DFT results

compound & symmetry & theory & C44 [GPa] & ν_VRH & aggregate compressional wave velocity VP [km/s] & polycrystalline shear wave velocity [km/s] & elastic-constant Debye temperature TD [K] \\
\hline
Hg5Zn2Se7 & I-4m2, No. 119 & PBEsol & 25.11 & 0.359 & 3.227 & 1.513 & 169.3 \\
glaserite-type Cs3NaMo2O8 & - & PET-OMAD-S (machine-learned potential) & 8.88 & 0.293 & 3.074 & 1.664 & 203.6 \\